We ran r2SCAN on Re47Sb (P-62m, No. 189) (ISPIN = 1) and found that its E_f is 0.03 eV atom⁻¹.
We ran r2SCAN+D4 on TeOBr2 (P21/m, No. 11) and found that its E_f is -0.64 eV atom⁻¹.
We ran r2SCAN on LaEr2S3F3 (P4/nmm, No. 129) and found that its E_f is -3.36 eV atom⁻¹.
When CsBa2Br5 (P21/c, No. 14) is calculated with r2SCAN+rVV10, the E_f is -2.44 eV atom⁻¹.
We ran rev-vdW-DF2 on Pb7HgI16 (C2/m, No. 12) and found that its E_f is -0.58 eV atom⁻¹.
We ran r2SCAN+D4 on WS3Cl (P-1, No. 2) and found that its E_f is -0.56 eV atom⁻¹.
We ran PBE on Ba3YB3N6 (R-3m, No. 166) and found that its E_f is -0.96 eV atom⁻¹.
We ran r2SCAN on C15 LaPt2 and found that its E_f is -1.16 eV atom⁻¹.
When ThZr3ICl3 (Pm, No. 6) is calculated with optB86b-vdW, the E_f is -1.16 eV atom⁻¹.
When α-UO3 (P-3m1, No. 164) is calculated with r2SCAN, the E_f is -3.17 eV atom⁻¹. Experiment gives UO3 (phase not stated) a formation enthalpy of -1230.7 kJ/mol (298 K).
We ran r2SCAN on Au5Ga (P63/mcm) and found that its E_f is -0.03 eV atom⁻¹.
We ran r2SCAN on WPd2Pt2 (R-3m) and found that its E_f is -0.12 eV atom⁻¹.